First-principles data

Compound, Space group, Functional, Js [T]
RbPuI4, C2/m, r²SCAN+rVV10, 0.21
KLaPuBr6, P-31c, r²SCAN+rVV10, 0.20